DFT results

Calculations on a (0001) film of GeO2 (about 10 Å thick) with DFT-PBEsol yield an E_vac − E_CBM of 5.06 eV.
Calculations on the (100) face of tetragonal gallium phosphate (space group I-4) (7.4 Å thick film) with DFT-PBEsol yield an E_vac − E_CBM of 5.40 eV.
With DFT (LDA), we obtain for the (10-10) face of trigonal SnGe3 (space group P-3m1) (10.8 Å layer with hydrogen surface passivation) an E_vac − E_CBM of 3.74 eV.
With vdW-DF, we obtain for a sheet of Ga2TeS (remark: doubtful) an E_vac − E_CBM of 4.10 eV.
With HSE06@PBE, we obtain for the (110) face of zinc-blende tin carbide (space group F-43m) (7.2 Å layer with hydrogen surface passivation) an E_vac − E_CBM of 2.10 eV.
Calculations on a 2D sheet of monoclinic In3Ga3S2Se4 (space group Cm) (N = 2 layers) with PBEsol+D3(BJ) (remark: doubtful) yield an E_vac − E_CBM of 4.18 eV.
With DFT-PBEsol, we obtain for the (010) face of monoclinic SnSi2Ge3 (space group Cm) (4.0 Å layer with hydrogen surface passivation) an E_vac − E_CBM of 3.03 eV.
Calculations on a 2D sheet of hexagonal titanium disulfide (space group P63/mmc) (1L) with PBE+D3(BJ) yield an E_vac − E_CBM of 6.02 eV.
With rev-vdW-DF2, we obtain for the (110) face of tetragonal ScAlN2 (space group P4/mmm) (6.5 Å thick film) an E_vac − E_CBM of 2.73 eV.
Calculations on the (001) face of monoclinic RbBSe3 (space group P21/c) (11.9 Å thick film) with DFT-PBE yield an E_vac − E_CBM of 2.84 eV.
With DFT (LDA), we obtain for a 2D sheet of Al4Te2SeS an E_vac − E_CBM of 4.00 eV.
With DFT (LDA), we obtain for a neutral missing chlorine atom (v_Cl) in a sheet of aluminum chloride (supercell of 32 atoms) an E_vac − E_CBM of 4.29 eV.
Calculations on a 2D sheet of monoclinic WSSe (space group Cm) (N = 3 layers) with PBE+D3(BJ) (remark: doubtful) yield an E_vac − E_CBM of 3.91 eV.
Calculations on the (110) face of orthorhombic SiCO4 (space group C2221) (4.4 Å thick film) with DFT-PBEsol yield an E_vac − E_CBM of 2.32 eV.
With DFT (LDA), we obtain for a 2D sheet of hexagonal gallium telluride (space group P63/mmc) (N = 3 layers) an E_vac − E_CBM of 4.39 eV.
Calculations on a 2D sheet of trigonal Ge2Sc2S5 (space group P-3m1) (1L) with rev-vdW-DF2 yield an E_vac − E_CBM of 5.21 eV.
Calculations on the (11-20) face of trigonal In2AsSb (space group P3m1) (6.8 Å thick film) with DFT (LDA) yield an E_vac − E_CBM of 4.51 eV.
With PBE+D4, we obtain for the (100) face of monoclinic magnesium metasilicate (space group C2/m) (12.6 Å thick film) an E_vac − E_CBM of 3.25 eV.
With HSE06@PBE, we obtain for the (11-20) face of rhombohedral MgZnO2 (space group R-3m) (7.5 Å thick film) an E_vac − E_CBM of 3.43 eV.
With DFT-r2SCAN, we obtain for the (111) surface of ceria (CeO2) (space group Fm-3m) (6.3 Å film) an E_vac − E_CBM of 4.42 eV. When CeO2 (Fm-3m) is measured, the electron affinity is 4 eV (from conduction band minimum versus vacuum).
Calculations on a 2D sheet of rhombohedral GeCr2SiTe6 (space group R3) (1L) with PBE+D3(BJ) yield an E_vac − E_CBM of 4.54 eV.
With DFT-PBE, we obtain for the (010) face of orthorhombic calcium orthostannate (space group Pbam) (14.5 Å thick film) an E_vac − E_CBM of 2.30 eV.
With PBEsol+D3, we obtain for a sheet of MgCdCl4 (space group C2/m) (2 layers) an E_vac − E_CBM of 3.70 eV.
Calculations on the (001) face of karrooite (magnesium dititanate) (space group Cmcm) (5.1 Å thick film) with r²SCAN+rVV10 yield an E_vac − E_CBM of 3.16 eV.
Calculations on the (110) face of cubic KRbAu2 (space group Fm-3m) (14.5 Å thick film) with DFT-PBE yield an E_vac − E_CBM of 2.94 eV.
With DFT-PBEsol, we obtain for the (11-20) surface of Ga2BSbAs2 (space group P3m1) (3.9 Å film) an E_vac − E_CBM of 3.91 eV.
Calculations on the (010) surface of Cd2SiO4 (space group Pbam) (14.6 Å film) with PBEsol+D3 yield an E_vac − E_CBM of 4.72 eV.
With PBE+D3(BJ), we obtain for a sheet of 1T-PtSe2 (space group P-3m1) (2 layers) an E_vac − E_CBM of 4.60 eV.
Calculations on the (110) face of zinc-blende SiGe (9.9 Å layer with hydrogen surface passivation) with revTPSS yield an E_vac − E_CBM of 3.53 eV.
With DFT-PBEsol, we obtain for the (11-20) face of hexagonal titanium dioxide (space group P6222) (6.7 Å thick film) an E_vac − E_CBM of 4.11 eV. When TiO2 (phase not stated) is measured, the electron affinity is 4.1 eV.
With DFT (LDA), we obtain for the (11-20) face of trigonal Mg3SSe2 (space group P3m1) (4.2 Å thick film) an E_vac − E_CBM of 3.37 eV.
With WC+SOC, we obtain for the (11-20) face of CuPt-ordered Ga2PAs (8.0 Å thick film) an E_vac − E_CBM of 4.06 eV.